Computed values

1. Ti at the coincidence interface of Rh(111) with two sheets of graphene, most stable site, one solute atom per 0.81 nm², matched at 13:16 surface cells, rotated by 13.9°, graphene strained by -1.6% and -1.6%: r2SCAN+rVV10 (remark: an idealized interface, with no sites tried inside the graphene) shortest Ti-Rh distance from the solute 2.58 angstrom, Bader charge of the titanium solute 1.57 e, atomic magnetic moment of the Ti solute, Hirshfeld partitioning 0.00 Bohr magnetons, site volume of the Ti solute from Voronoi tessellation 13.2 Å^3